Formula	Space group	Case	Functional	Result
AlGa2BP3Sb	P3m1, No. 156	m/n superlattice, m = 2, n = 2	MACE-MPA-0 (machine-learned potential)	cell volume per atom 20.2 Å³/atom
In4AuRh	P4/mmm, No. 123	-	DFT (LDA)	density of states N(E) averaged over approximately EF ± 0.4 eV 0.443 states/eV per atom